Calculated properties

TiZr2Si2 in P4/mbm by PBEsol (remark: without LO-TO splitting) -> highest Γ-point phonon frequency 429 cm⁻¹
MgYNiCu in F-43m, same cell size and shape as MgScNiCu by LDA -> N(E) within ~0.2 eV of EF 0.549 states/eV per atom, avg. Fermi velocity vF 5.756 10⁵ m/s, largest atomic spin magnetic moment 0.000 μB
TiTa2W5 in I4/mmm by PBEsol -> K0 265 GPa
Ru2Pd4NiPtGe4 in I-42m by r²SCAN+rVV10 -> formation energy from the elements -0.29 eV per atom
MnCo2Pd in P4mm by PBEsol -> volume per atom 12.3 Å³ per atom
CuAlSeS in Pm by HSE06+BSE -> binding energy of the lowest zero-momentum exciton 0.553 eV, lowest bright exciton energy 3.693 eV, refractive index n at 589 nm with electron-hole interaction 2.362
MgY2Au in P4/mmm by optB88-vdW -> calculated electronic band gap 0.00 eV
BaPd4O8 in R-3m by LDA (remark: doubtful: a missing or small moment may come from starting with too little spin, or none) -> N(E) within ~0.4 eV of EF 0.836 states/eV per atom